Simulation summary

reactant complex (RC) for the insertion reaction CuI + SiF2 → Cu(SiF2I) in the gas phase, multiplicity = 1 by ωB97X-D3(BJ) → r_Cu–I (bond cleaved in the reaction) 2.38 Å, copper-iodine bond order from Mayer analysis for the bond that the reaction breaks 1.08, separation of the copper and silicon atoms between which the reaction forms a bond 2.19 Å, Mayer bond order of the new Cu–Si bond made by the reaction 0.98, separation of the silicon and iodine atoms between which the reaction forms a bond 4.57 Å, Mayer bond order of the new Si–I bond made by the reaction 0.08
transition state of the gas-phase abstraction CuI + SiCl3 → Cu + SiCl3I, reaction path with spin multiplicity 2 by ωB97X-D3(BJ) → breaking copper–iodine bond distance 2.71 Å, Cu–I Mayer BO (bond being broken) 0.34, Si···I separation in the nascent bond 2.46 Å, Mayer's bond order for the nascent silicon-iodine bond 1.01